{"formula": "Pd6Sc5Ca", "sg": "Cmmm", "xc": "r2SCAN meta-GGA", "Im ε_inter at ħω = 3 eV": 4.4, "Im ε_inter at ħω = 5 eV": 12}
{"formula": "MoNb2Hf", "sg": "P4/mmm", "xc": "r2SCAN meta-GGA", "Im ε_inter at ħω = 3 eV": 19, "Im ε_inter at ħω = 5 eV": 17}
{"formula": "Pt", "sg": "P63/mmc", "xc": "r2SCAN meta-GGA", "Im ε_inter at ħω = 0.5 eV": 207, "Im ε_inter at ħω = 0.75 eV": 84, "Im ε_inter at ħω = 1 eV": 52, "Im ε_inter at ħω = 1.25 eV": 36, "Im ε_inter at ħω = 1.5 eV": 27, "Im ε_inter at ħω = 2 eV": 19}
{"formula": "InCu2Y", "sg": "P6_3/mmc", "xc": "r2SCAN meta-GGA", "Im ε_inter at ħω = 0.5 eV": 70, "Im ε_inter at ħω = 0.75 eV": 34, "Im ε_inter at ħω = 1 eV": 21, "Im ε_inter at ħω = 1.25 eV": 16, "Im ε_inter at ħω = 1.5 eV": 14, "Im ε_inter at ħω = 2 eV": 9.9}
{"formula": "Zn2Mg4Ba", "sg": "Cmmm", "xc": "r2SCAN meta-GGA", "Im ε_inter at ħω = 3 eV": 6.5, "Im ε_inter at ħω = 5 eV": 1.7}
{"formula": "SnRu2La2", "sg": "C2/c", "xc": "r2SCAN meta-GGA", "Im ε_inter at ħω = 3 eV": 17, "Im ε_inter at ħω = 5 eV": 8.2}
{"formula": "Nb2WSe6", "sg": "C2/m", "xc": "r2SCAN+rVV10", "Im ε_inter at ħω = 0.5 eV": 29, "Im ε_inter at ħω = 0.75 eV": 14, "Im ε_inter at ħω = 1 eV": 8.3, "Im ε_inter at ħω = 1.25 eV": 6.5, "Im ε_inter at ħω = 1.5 eV": 7.0, "Im ε_inter at ħω = 2 eV": 13}
{"formula": "HfTiSnC", "sg": "P-6m2", "xc": "r2SCAN meta-GGA", "Im ε_inter at ħω = 0.5 eV": 25, "Im ε_inter at ħω = 0.75 eV": 38, "Im ε_inter at ħω = 1 eV": 24, "Im ε_inter at ħω = 1.25 eV": 15, "Im ε_inter at ħω = 1.5 eV": 16, "Im ε_inter at ħω = 2 eV": 17}
{"formula": "CuRh2Zr3", "sg": "P4/mmm", "xc": "r2SCAN meta-GGA", "Im ε_inter at ħω = 3 eV": 8.2, "Im ε_inter at ħω = 5 eV": 12}
{"formula": "Ca2GeN", "sg": "Cmcm", "xc": "r2SCAN meta-GGA", "Im ε_inter at ħω = 3 eV": 10, "Im ε_inter at ħω = 5 eV": 5.3}
{"formula": "GaNiSr2", "sg": "R3m", "xc": "r2SCAN+rVV10", "Im ε_inter at ħω = 3 eV": 3.6, "Im ε_inter at ħω = 5 eV": 1.8}
{"formula": "PtNi2W", "sg": "Pnma", "xc": "r2SCAN meta-GGA", "Im ε_inter at ħω = 3 eV": 29, "Im ε_inter at ħω = 5 eV": 8.2}